DFT results

Formula	Symmetry	Method	Remark	Mean electron effective mass [m_e]
Cu2ZnHfS4	I-42m	rSCAN	doubtful	0.68
Li2ZnGeS4	I-42m	r²SCAN+D3(BJ)-ATM	doubtful	0.42
Na2TlSbSe4	I-42m	HSE06	doubtful	3.51
Cd4BeSeTe4	I-4m2	LDA	-	0.09